Simulation summary

r²SCAN ΔSCF on r²SCAN+rVV10 geometries predicts that an F atom (in F5W; bonded to W; accepting an H bond from N) of reacted WF6 (split into F5H2NW (with NH2 from the slab, on N) and F (on Al)) on AlN(10-10) fully covered with Al-NH2 and N-H groups (one NH2 per top Al, one H per top N) (coverage 1.08 × 10¹⁴ cm⁻²) (remark: its lab check passed, but had no case like this; other products may be lower) has an E_B(F 1s) (adsorbate-free surface E_vac = 0, calibrated to one experimental line) of 689.73 eV.
r²SCAN+rVV10//rev-vdW-DF2 predicts that the reaction IrCp(CO)2* → Ir(CO)2* + (Cp)* on Ir(100) (remark: this method puts whole depositions too far uphill; an adsorbate's ring lies on the surface, and has nearly left its metal) has a surface reaction energy ΔE, each adsorbate in its own cell of -0.68 eV.
r²SCAN predicts that Pb at the Σ5 (310)[001] symmetric tilt grain boundary in bcc Mo (one solute atom per 0.78 nm²) (remark: not checked against measurements) has an E_seg^FS (substitutional site in bulk Mo → most stable site on either fracture surface, negative = bound) of -4.13 eV.
HSE predicts that polar Pca2₁ Hf0.75Zr0.25O2 containing Y on 12.5% of cation sites together with compensating O-site vacancies on 3.12% of O sites (zero external stress, one Hf21Zr7Y4O62 SQS supercell, one domain, index 1 for the long axis and 3 for the polar axis, pointing along P relative to fluorite) (remark: not checked against measurements) has a piezoelectric strain coefficient d33 of -0.5 pm/V, a piezoelectric strain coefficient d31 of 0.6 pm/V, a piezoelectric strain coefficient d32 of -2.5 pm/V, a piezoelectric strain coefficient d15 of 2.3 pm/V, a piezoelectric strain coefficient d24 of 7.9 pm/V and a clamped-film piezoelectric coefficient d33,f along c of -1.16 pm/V.
r²SCAN+rVV10 gives the band of the Ga-O stretch of OH bonded to Ga (one mode per cell) at the reacting site before the step O-SiH3* + H2O → O-SiH2(OH)* + H2 (earlier: SiH3(NiPr2) binds at O-H and loses NiPr2 as HNiPr2) on amorphous InGaZnO4 with 6.9 OH per nm² (1.2 nm² cell) (remark: one small patch, and a learned potential made the glass) an average bond length for the stretching mode of 1.821 Å and a longitudinal Cartesian force constant between the bonded atoms of 16.7 eV/Å².
DD-RSH-CAM gives Er on B's site in BN in F-43m a r_min(Er–N), charge state q = +1 of 1.93 Å, a Δr(Er) from the lattice site, q = +1 of 0.24 Å, a r_min(Er–N), charge state q = 0 of 1.95 Å and a Δr(Er) from the lattice site, q = 0 of 0.03 Å.
r²SCAN+rVV10 predicts that a t-ZrO2 (001) slab in vacuum (P42/nmc, 4 cation layers) (orientation given for a 3.6 × 3.6 × 5.2 Å bulk cell, each surface carrying 2 adsorbed H2O per 26 Å²) (remark: not checked against measurements; it may have no barrier to the lower form; only metastable) has a ΔE vs. bulk m-phase (P21/c) and free H2O at 0 K of 86.6 meV per cation and an energy relative to the most stable structure found for this film of 100 meV per cation.
HISS predicts that the (F_O + H_i) complex in alpha-Al2O3 in R-3c, rhombohedral (net magnetization 1 μB (q = +3), 0 μB (q = +2), metastable geometry for q = +3) (remark: the pair isn't bound at some charges) has a configuration coordinate displacement ΔQ for the +3/+2 transition of 1.70 amu^½ Å and a largest shift in atomic position between the relaxed +3 and +2 charge states of 0.19 Å.